| Crystal | Space group | Case | Theory | Remark | Result | lab value |
|---|---|---|---|---|---|---|
| monoclinic RnF3 | P21/c, monoclinic | on the lattice of XeF3 | r2SCAN+D3(BJ) | - | electron effective mass 1.38 m_e | - |
| trigonal AcLi2NaP2 | P-3m1, trigonal | - | HSE12 | - | computed band gap 1.68 eV | - |
| hexagonal HgO | P63mc, hexagonal | - | r2SCAN | - | computed band gap 0.00 eV | HgO (Pnma): band gap 2.19 eV (photoconductivity) |
| tetragonal AgBaPO4 | P-421m, tetragonal | - | HSE06 | - | volume 19.0 Å³/atom | - |
| tetragonal InRuHfSc | P4mm, tetragonal | - | PET-MAD-S 1.6 (machine-learned potential) | doubtful: it relaxed to a cell whose proportions differ from the given one's by over 8% | shear modulus (Hill average) 52.74 GPa; Young's modulus (Hill average) 132.8 GPa; elastic constant C11 235.0 GPa; elastic constant C12 25.28 GPa; elastic constant C13 59.24 GPa; elastic constant C33 106.3 GPa | - |
| hexagonal Sn3Rh2RuU3 | P-6, hexagonal | - | MACE-MPA-0 (machine-learned potential) | - | volume 20.9 Å³/atom | - |
| SrMoS4 | I41/amd | +3% biaxial strain in the (001) plane | PBEsol | - | hole mass (harmonic mean over directions) 1.816 m_e; energy relative to the unstrained cell 6.792 meV/atom; mean in-plane stress, positive in tension 1.297 GPa | - |
| tetragonal Cr4W4Ta | I4/mmm, tetragonal | +2% biaxial strain in the (001) plane | HSE06 | - | density of states within about 0.2 eV of the Fermi level 0.379 states/eV per atom | - |
| tetragonal GaMnV | I4mm, tetragonal | - | MACE-MPA-0 (machine-learned potential) | without LO-TO splitting | highest zone-center phonon 273 cm-1 | - |
| cubic ordered ScAs0.5Sb0.5 | Fd-3m, cubic | - | rMS-RPBEl | doubtful: it includes the strain energy of another functional's geometry | energy relative to the P4/mmm order -47.88 meV/atom | - |
| trigonal ordered Mg0.5Zn0.5MoN2 | P-3m1, trigonal | - | MACE-MPA-0 (machine-learned potential) | - | formation energy -0.45 eV/atom | - |
| MgGa3 | Pm-3m | - | r2SCAN | doubtful | mean Fermi velocity 12.72 10⁵ m/s | - |
| cubic In4AgCu3Hf4Mg4 | P-43m, cubic | - | optB88-vdW | - | computed band gap 0.00 eV | - |
| monoclinic ordered GaSb0.25As0.75 | Pm, monoclinic | - | PBEsol | - | energy relative to the P63mc order 4.573 meV/atom | - |
| Hf2ZnNi3Al2 | P3m1 | - | PBEsol | - | computed band gap 0.00 eV | - |
| monoclinic Ni3Ag7 | C2/m, monoclinic | - | r2SCAN | - | volume 15.2 Å³/atom | - |